First-principles data

Compound & Symmetry & Case & Functional & Remark & Defect formation energy [eV] \\
\hline
La$_2$Mn$_2$CGe$_2$ & C2/m & neutral point defect V$_{Ge}$, 28-atom simulation cell, with respect to the elemental phases & PET-OMat-S (machine-learned potential) & - & 2.9 \\
YAgSnTe$_3$ & P2$_1$/m & neutral point defect Y$_{Ag}$, 24-atom simulation cell, with respect to the elemental phases & PET-OMAD-S (machine-learned potential) & - & -1.3 \\
Nb$_4$Pt & Fmmm & neutral point defect Nb$_{Pt}$, Nb-rich environment, 35 atoms per supercell & r2SCAN & - & -0.2 \\
CaZn$_3$F$_8$ & Cm & neutral point defect V$_{F}$ (site 2 of 8), 36-atom simulation cell, with respect to the elemental phases & r²SCAN+D3(BJ)-ATM & - & 5.8 \\
GaAl6P4As3 & R3m & neutral Al-on-As antisite (site 1 of 3), 42-atom cell, from the pure elements & r2SCAN & - & 4.2 \\
MgY$_2$Pd$_3$Al$_4$ & P-4m2 & neutral point defect Kr$_{i}$, 30-atom simulation cell, with respect to the elemental phases & HSE06 & doubtful: it includes the strain energy of another functional's geometry & 5.1 \\
TiTaV$_2$O$_6$ & R3 & neutral point defect Ta$_{V}$ (site 1 of 2), 40-atom simulation cell, with respect to the elemental phases & r²SCAN+D3(BJ)-ATM & doubtful & 1.5 \\
Ti$_2$MoRu & P4/mmm & neutral point defect V$_{Ru}$, 32-atom simulation cell, with respect to the elemental phases & OFR2 & doubtful: it includes the strain energy of another functional's geometry & 3.3 \\
YIn$_7$ & Fm-3m & neutral point defect V$_{In}$ (next to 10 In and 2 Y), Y-rich environment, 32 atoms per supercell & MACE-MPA-0 (machine-learned potential) & - & 0.4 \\
Zr3Au2In & P4/mmm & neutral Zr vacancy (next to 4 Au, 4 In and 4 Zr), 24-atom cell, from the pure elements & HSE06 & doubtful: it includes the strain energy of another functional's geometry & 2.0 \\
Y$_5$C & R-3m & neutral point defect V$_{Y}$ (site 3 of 3), Y-rich environment, 24 atoms per supercell & BEEF-vdW & doubtful: it includes the strain energy of another functional's geometry & 2.1 \\
Sn$_2$GeS$_3$Se$_3$ & P3m1 & neutral point defect Ge$_{Sn}$ (site 2 of 2), 36-atom simulation cell, with respect to the elemental phases & HSE06+D3(BJ) & doubtful: it includes the strain energy of another functional's geometry & 0.9 \\
MoSTe & P-6m2 & neutral S-on-Te antisite, 54-atom cell, from the pure elements & r²SCAN+rVV10 & - & -1.5 \\
Ti5Te & Cmmm & neutral O interstitial, 36-atom cell, Ti-rich & r2SCAN & - & -5.5 \\
Sr$_6$AgIn & C2/m & neutral point defect H$_{i}$, 32-atom simulation cell, with respect to the elemental phases & r2SCAN & - & -0.8 \\
K$_2$As$_3$ & Fmmm & neutral point defect V$_{K}$ (10-fold site), K-rich environment, 30 atoms per supercell & vdW-DF-cx & doubtful: it includes the strain energy of another functional's geometry & 2.3 \\
LiSr$_2$AgO$_4$ & P4/mmm & neutral point defect V$_{Sr}$, 32-atom simulation cell, with respect to the elemental phases & r²SCAN+D3(BJ)-ATM & - & 9.4 \\
Hg$_6$SSe$_5$ & Cm & neutral point defect Se$_{i}$, 24-atom simulation cell, with respect to the elemental phases & r2SCAN & doubtful: it includes the strain energy of another functional's geometry & 1.2 \\
Ti$_8$Sn & I4/mmm & neutral point defect Sn$_{Ti}$ (next to 2 Sn and 10 Ti), Sn-rich environment, 27 atoms per supercell & r²SCAN+SOC & doubtful: it includes the strain energy of another functional's geometry & -0.6 \\
W$_4$Mo$_3$ & C2/m & neutral point defect V$_{W}$ (site 2 of 2), Mo-rich environment, 28 atoms per supercell & r²SCAN+D3(BJ)+SOC & doubtful: it includes the strain energy of another functional's geometry & 3.9 \\
Hf$_3$Mn$_8$Al & P3m1 & neutral point defect V$_{Hf}$ (next to 4 Hf and 12 Mn), 36-atom simulation cell, with respect to the elemental phases & r2SCAN & doubtful: the cells may be in different spin or electronic states, so their differences needn't come from the stated change & 1.9 \\
Ga$_2$AlAs$_3$ & P2$_1$ & neutral point defect Ga$_{Al}$, 72-atom simulation cell, with respect to the elemental phases & PET-OMAD-S (machine-learned potential) & - & 0.2 \\
CaInVF$_6$ & P312 & neutral point defect Li$_{i}$, 27-atom simulation cell, with respect to the elemental phases & PBEsol & doubtful & -1.6 \\
La$_3$GaO & C2/m & neutral point defect V$_{La}$ (15-fold site), 30-atom simulation cell, with respect to the elemental phases & AM05 & doubtful: it includes the strain energy of another functional's geometry & 2.4 \\
TaNb14Mo & P4/mmm & neutral Nb vacancy (site 5 of 5), 32-atom cell, from the pure elements & HSE06 & doubtful: it includes the strain energy of another functional's geometry & 3.0 \\
CrAl$_7$ & Fm-3m & neutral point defect V$_{Al}$ (next to 10 Al and 2 Cr), Al-rich environment, 32 atoms per supercell & revTPSS & doubtful: it includes the strain energy of another functional's geometry & 1.2 \\
MgVRu$_2$ & P4/mmm & neutral point defect Vac$_{Ru}$, 32-atom simulation cell, with respect to the elemental phases & r²SCAN+rVV10 & - & 2.0 \\
ZrNiAuAl & P-6m2 & neutral point defect V$_{Au}$, 32-atom simulation cell, with respect to the elemental phases & OFR2 & doubtful: it includes the strain energy of another functional's geometry & 2.2 \\
Mg$_2$Al$_2$Se$_3$Te$_2$ & P-3m1 & neutral point defect Xe$_{i}$, 63-atom simulation cell, with respect to the elemental phases & vdW-DF2 & doubtful: it includes the strain energy of another functional's geometry & 5.1 \\
Sc$_8$C$_2$O & C2/m & neutral point defect H$_{i}$, 33-atom simulation cell, with respect to the elemental phases & PBEsol & - & -1.0 \\
mercury oxide & C2/c & neutral point defect H$_{i}$, Hg-rich environment, 36 atoms per supercell & r²SCAN+D3(BJ)+SOC & doubtful: it includes the strain energy of another functional's geometry & 0.2 \\
BaPt$_4$Pd$_8$ & C2/m & neutral point defect Ar$_{i}$, 26-atom simulation cell, with respect to the elemental phases & PBEsol & - & 4.2 \\